r2SCAN run on gallium antimonide, P replacing Sb, neutral charge state finished: P self-force constant (same in all directions) = 9.5 eV/Å²